Calculated properties

| crystal | theory | remark | standard deviation over sites of the Fermi level, counted upwards from the conduction band minimum, at which the ion takes two electrons and parts into a neutral O vacancy and a distant ion (charge +1) [eV] |
|---|---|---|---|
| Cl on O's site in amorphous In-Ga-Zn oxide (In:Ga:Zn = 2:1:1) | r2SCAN | a learned potential made the glass; not checked against measurements; the sites that gave a value needn't be typical | 0.32 |